Calculated properties

[DFT (r2SCAN)] LaMgSiB3 in No. 139: calculated density = 4.21 g/cc, cohesive energy = 5.37 eV atom⁻¹, total density of states (TDOS) at EF = 0.126 per eV per atom
[DFT-PBEsol] Ba2Bi in No. 139: calculated density = 6.23 g/cc, total density of states (TDOS) at EF = 0.71 per eV per atom